Simulation summary

| Formula | Symmetry | System | Theory | Remark | Formation energy relative to that of another arrangement of the same pair [eV] | E_f − E_f,min for N sites, Al-rich limit bounded by zero native defect formation energy [eV] | E_f − E_f,min for N sites, Y-rich limit bounded by zero native defect formation energy [eV] | E_f − E_f,min for N sites at mid-range chemical potentials [eV] |
|---|---|---|---|---|---|---|---|---|
| YAl₃ | P6₃/mmc | V_{Y}-Nᵢ pair, in a hole beside the vacant site | DFT (PBEsol) | not checked against measurements | -0.34 | 0.50 | 3.55 | 2.03 |